formula; space group; functional; remark; result
Ca2PdCu3P4; P-4m2; DFT-r2SCAN; -; resistivity times mean free path along worst axis 24.1 ×10⁻¹⁶ Ω m²
Ba2FeUO6; Fm-3m; r2SCAN+U shifted to the HSE06 gap; -; "onset of direct absorption at 10 per μm 4.78 eV; direct absorption at 589 nm 0.00 per μm; efficiency of an ideal solar cell 0.5 μm thick by direct absorption 0.0 %"
Y2Pd2Sn; Cmmm; DFT-r2SCAN; -; computed band gap 0.00 eV
Cu2SiS3; Cmc2_1; DFT-r2SCAN; -; "electrons per atom (filled shells, Cu 3d) 9.8; band centre from the valence band top (filled shells, Cu 3d) -1.99 eV; electrons per atom (filled shells, Si 3p) 2.2; electrons per atom (filled shells, S 3p) 4.8; band centre from the valence band top (filled shells, S 3p) -4.70 eV"
C24H16N2; Cm; r2SCAN+rVV10; -; bulk modulus 14 GPa
Sc2Mn2Ni15; R-3m; DFT-r2SCAN; -; "site moments (Sc) -0.16 μB; site moments (Mn) 3.66 μB"
PdAuIn2; P-3m1; DFT-r2SCAN; -; states at the Fermi level 0.39 per eV per atom
hilgardite-type Pb2B5O9I; -; DFT-r2SCAN; -; "electrons per atom (filled shells, O 2p) 4.9; band centre from the valence band top (filled shells, O 2p) -3.76 eV; electrons per atom (filled shells, I 5p) 5.2; band centre from the valence band top (filled shells, I 5p) -1.39 eV"
YScZn2; P4/mmm; DFT-r2SCAN; -; "mean Bader basin volume (Y) 17.5 Å³; mean Bader basin volume (Sc) 12.4 Å³; mean Bader basin volume (Zn) 26.0 Å³"
Rb2TlErF6; P2_1/c; DFT-r2SCAN; -; formation energy -3.37 eV per atom
YbAuZn; Pnma; DFT-r2SCAN; metallic, and in good metals electrons carry most of the heat; "bulk over shear modulus 3.80; longitudinal sound speed 2.98 km/s; transverse sound speed 1.31 km/s; mean sound speed 1.48 km/s; Debye temperature 162 K; minimum lattice thermal conductivity 0.42 W/(m K)"
TiBi2; Fddd; DFT-r2SCAN; -; computed band gap 0.00 eV
Y2RhIr3P4; P-4m2; DFT-r2SCAN; -; "states at the Fermi level per eV per atom of its element (Y 4d) 0.46; states at the Fermi level per eV per atom of its element (Rh 4d) 0.73; states at the Fermi level per eV per atom of its element (Ir 5d) 0.39; states at the Fermi level per eV per atom of its element (P 3p) 0.23"
Ca4InGa; C2/c; DFT-r2SCAN; -; "mean Bader basin volume (Ca) 18.7 Å³; mean Bader basin volume (In) 72.6 Å³; mean Bader basin volume (Ga) 43.1 Å³"
Sr3Ru2Sn7; Cmmm; DFT-r2SCAN; -; "colour CIELAB (L*) 74; colour CIELAB (a*) 0.00; colour CIELAB (b*) -1; colour CIELAB (C*) 1"
PrAlO3; R-3c; DFT-r2SCAN; 4f levels left out; "gap slope with pressure -6.9 meV/GPa; computed gap slope with log volume 1.43 eV; computed least direct gap slope with log volume 1.75 eV; hydrostatic bulk modulus 206 GPa"
ScHf2Zr3; P-62m; DFT-r2SCAN; -; "interband ε2 (3 eV) 17; interband ε2 (5 eV) 7.4"
Ti4CoRh3; P4/mmm; DFT-r2SCAN; -; "nearest neighbours (Ti–Co) 2.58 Å; nearest neighbours (Ti–Rh) 2.66 Å"
PaSiB; P-6m2; DFT-r2SCAN; -; "interband ε2 (3 eV) 11; interband ε2 (5 eV) 10"
Au2In2Ga; P2_1/m; DFT-r2SCAN; -; "reflectance (450 nm) 75 %; reflectance (550 nm) 71 %; reflectance (633 nm) 70 %; reflectance (650 nm) 71 %"
MnFeGe; Pnma; DFT-r2SCAN; -; "site moments (Mn) 3.37 μB; site moments (Fe) 2.30 μB; site moments (Ge) -0.13 μB"
YAl2Ge; P4/mmm; DFT-r2SCAN; -; "interband ε2 (0.5 eV) 99; interband ε2 (0.75 eV) 82; interband ε2 (1 eV) 42; interband ε2 (1.25 eV) 28; interband ε2 (1.5 eV) 26; interband ε2 (2 eV) 23"
LaNiSb; P-6m2; DFT-r2SCAN; -; "plasma frequency 2.35 eV; rms Fermi velocity 2.93 ×10⁵ m/s; resistivity times mean free path 31.6 ×10⁻¹⁶ Ω m²; lowest plasma frequency 2.03 eV; highest plasma frequency 2.50 eV; resistivity times mean free path along best axis 26.7 ×10⁻¹⁶ Ω m²"
FeNiRhIr; Pmm2; DFT-r2SCAN; -; formation energy -0.08 eV per atom
Ti6PdSn; Pm-3; DFT-r2SCAN; -; magnetic moment 0.06 μB per atom
RbCr3O5; C2/m; r2SCAN+U; -; "other spins edge below the valence band top 0.05 eV; other spins edge above the conduction band bottom 0.39 eV"
HfNiGa4; Cmcm; DFT-r2SCAN; -; "nearest neighbours (Ni–Ga) 2.32 Å; nearest neighbours (Ga–Ga) 2.63 Å; nearest neighbours (Hf–Ga) 2.72 Å"
Mg2CuIn8; P4/mmm; DFT-r2SCAN; -; formation energy -0.04 eV per atom
Cu2AuSiS4; I-42m; DFT-r2SCAN; -; "reflectance (450 nm) 23 %; reflectance (550 nm) 17 %; reflectance (633 nm) 13 %; reflectance (650 nm) 12 %"
FeRh6Pt; P-6m2; DFT-r2SCAN; -; sizes of spin moments (with spin-orbit coupling, Fe) 3.49 μB
Gd6ZnSi2S14; P3; DFT-r2SCAN; -; "nearest neighbours (Si–S) 2.09 Å; nearest neighbours (Zn–S) 2.51 Å; nearest neighbours (Gd–S) 2.76 Å"
C6H12CaO12Zn; C2/c; r2SCAN+rVV10 shifted to the HSE06 gap; -; "onset of direct absorption at 1 per μm 6.83 eV; computed onset above band gap 0.69 eV; onset of direct absorption at 10 per μm 7.30 eV; direct absorption at 589 nm 0.00 per μm; efficiency of an ideal solar cell 0.5 μm thick by direct absorption 0.0 %"